First-principles data

r²SCAN ΔSCF on r²SCAN+rVV10 geometries gives a C atom (bonded to 3 H and C) of intact adsorbed EtCOOH on adsorbate-free Cu (111) facet (1.14 nm⁻² coverage) (remark: its lab check passed, but had no case like this; the hole is probably overscreened in this small cell; a charge-transfer final state, so the main line may lie higher) a C 1s core-level binding energy (CLBE, Fermi-level reference, aligned to one measured peak) of 285.96 eV.